bond scission of adsorbed CHC(CH)N that gives CHCCH* and N* on molybdenum (111)
functional: harmonic transition-state theory on r2SCAN+rVV10//rev-vdW-DF2
remark: the same calculation in rev-vdW-DF2 missed its lab check on barriers
log10 of the forward rate constant in s⁻¹ (200 °C): 5.7
log10 of the forward rate constant in s⁻¹ (300 °C): 7.1
log10 of the forward rate constant in s⁻¹ (400 °C): 8.0
log10 of the backward rate constant in s⁻¹ (300 °C, per site at unit coverages): 1.3

reaction cymene* + O* → cyclo[C(C(CH3)2)CHCHC(CH3)CHCH]* + OH* on Ru(0001), cymene: p-cymene
functional: harmonic transition-state theory on r2SCAN+rVV10//rev-vdW-DF2
remark: the same calculation in rev-vdW-DF2 missed its lab check on barriers
log10 of the forward rate constant in s⁻¹ (200 °C, per site at unit coverages): -2.4
log10 of the forward rate constant in s⁻¹ (300 °C, per site at unit coverages): 0.4
log10 of the forward rate constant in s⁻¹ (400 °C, per site at unit coverages): 2.4
log10 of the backward rate constant in s⁻¹ (300 °C, per site at unit coverages): 0.9